[r2SCAN+SOC] SrIrRh2In4 (C2/m): density of states within about 0.4 eV of the Fermi level = 0.488 states/eV per atom
[DFT-HSE06] Al3As2Sb (Pm), neutral Sb_As (site 3 of 4), 48-atom host supercell: calculated widest gap near the Fermi level = 1.530 eV, calculated gap between filled and empty levels = 1.530 eV
[PBEsol+D3(BJ)] MgCdSTe (I212121), As_S, substitution level 1/8: net spin moment of the cell = 1 μB, largest spin moment on one atom = 0.489 μB
[DFT-r2SCAN] FrY2F7 (Cmmm), neutral V_Y, pure-element reservoirs, 30-atom supercell: formation energy = 20.45 eV